{"compound": "Ni₂PO₅", "space_group": "Fddd", "system": "S_P, 1 of 4 replaced", "method": "r²SCAN", "substitution energy [eV]": 3.26}
{"compound": "BeTlCl₃(110) surface", "space_group": "C2/m", "system": "13.5 Å thin film", "method": "WC", "remark": "doubtful: it includes the strain energy of another functional's geometry", "surface energy [J/m²]": 0.07}
{"compound": "Mn₆Si₃Ge", "space_group": "R3m", "method": "PET-OMat-S (machine-learned potential)", "volume [Å³ per atom]": 13.1}
{"compound": "Si2CGe", "space_group": "Cm", "system": "neutral Si vacancy (site 3 of 8), 48-atom cell", "method": "r²SCAN", "density of states within about 0.4 eV of the Fermi level [states/eV per atom]": 0.159}